Calculated properties

(010) Cu₂CdGeSSe₃ surface [Cm, #8], 8.0 Å film; r2SCAN+D3(BJ); conduction band minimum below the vacuum level: 4.2 eV